DFT results

[DD-PBE0] amorphous InGaZnO4 (quenching rate = 3 K/ps) with one O atom replaced by Cl, O site, original bond lengths Ga–O 1.88 Å, Zn–O 2.02 and 2.10 Å, In–O 2.29 Å (remark: a learned potential made the glass; not checked against measurements; one site in one model; includes a lasting rearrangement of the glass): Fermi level, counted upwards from the conduction band minimum, at which the ion takes two electrons and parts into a neutral O vacancy and a distant ion (charge +1) = 0.24 eV
[HSE06 hybrid DFT] F occupying the oxygen site in a-Ga2O3, at an O site with original Ga–O bond lengths of 1.83, 1.90 and 1.93 Å (remark: a learned potential made the glass; not checked against measurements; one site in one model): Fermi level, counted upwards from the conduction band minimum, at which the ion takes two electrons and parts into a neutral O vacancy and a distant ion (charge +1) = -0.21 eV